First-principles data

Q: What does r²SCAN+rVV10 give for a loss peak (mostly the O-H stretch of weakly hydrogen-bonded OH bonded to Si; the lower in wavenumber of 2 such) in the infrared difference spectrum (after less before, reacting groups only, field normal to the surface, 20 cm-1 line width) of the step O-H* + SiMe3(OEt) → O-SiMe2(OEt)* + CH4 on hydroxylated α-cristobalite SiO2(101) (single silanols, 4.9 OH/nm²) (1.6 nm² cell) (remark: such values missed their lab check in r2SCAN+rVV10; the product may have lower forms)?
A: The harmonic vibrational frequency is 3696 cm-1.